| compound | space group | case | functional | maximum distance from In to its first-shell neighbors [Å] | strain perpendicular to the (001) plane [%] |
|---|---|---|---|---|---|
| orthorhombic In2GaAl4P7 | Imm2 | (001)-plane biaxial strain: -1% | GGA-PBE | 2.556 | 0.967 |